HSE predicts that O vacancy near the amorphous Al2O3/amorphous In3GaZn2O8 interface (z = 2.2 Å into amorphous Al2O3, with z = 0 at interface 1) (remark: one site in one model; shallow levels aren't counted; a nearby site is lower; a lower state of another sort isn't counted; a lower structure may be missing) has a most stable charge state over the full EF range of the a-In3GaZn2O8 bandgap of 2 e.
rev-vdW-DF2 predicts that CCC* → C2* + C* on Ru(10-11) (remark: this method missed its lab check) has an activation barrier relative to the adsorbed reactant of 0.85 eV.